DFT results

When a (100) slab of Cd₇Mg₈AgTe₁₆ (#1) is calculated with BEEF-vdW, on RPBE's structures, the BEEF-vdW chlorine adsorption energy E_ads is -0.54 eV.